DFT results

* CoNi₂Si₆ [P3̄m1, No. 164]: DFT (PBEsol) enthalpy of formation -0.53 eV atom⁻¹
* TiO₂ [P6₂22, No. 180]: rSCAN enthalpy of formation -3.18 eV atom⁻¹; vs experiment: TiO2 (orthorhombic): formation enthalpy -912 kJ/mol, or -3.15 eV/atom (293 K)
* Ba2InSbO6 [P4/mmm]: DFT (LDA) enthalpy of formation -2.44 eV atom⁻¹
* TaSi₄C₃Ge₂ [R3m, No. 160]: rev-vdW-DF2 enthalpy of formation 0.10 eV atom⁻¹
* SnHfSiO₆ [P2, No. 3]: WC (remark: doubtful: it includes the strain energy of another functional's geometry) enthalpy of formation -2.41 eV atom⁻¹
* Mg₄ZrTiO₈ [C2/m, No. 12]: DFT (r2SCAN) (remark: doubtful: it includes the strain energy of another functional's geometry) enthalpy of formation -3.22 eV atom⁻¹
* InLiO [P4/mmm, No. 123]: PW91 enthalpy of formation -1.23 eV atom⁻¹
* HfPdSi2 [Pmma]: SevenNet-l3i5 (machine-learned potential) enthalpy of formation -0.52 eV atom⁻¹
* Pd₃NiGeSi₃ [Pm, No. 6]: DFT (PBEsol) enthalpy of formation -0.56 eV atom⁻¹
* WNb4C5 [R-3m]: MACE-MPA-0 (machine-learned potential) enthalpy of formation -0.40 eV atom⁻¹
* In₄B₄As₃Bi₅ [Pmm2, No. 25]: PBE+D3(BJ) (remark: doubtful: it includes the strain energy of another functional's geometry) enthalpy of formation 0.47 eV atom⁻¹
* Al3B5N8 [Pm]: PBE+D3(BJ) enthalpy of formation -0.78 eV atom⁻¹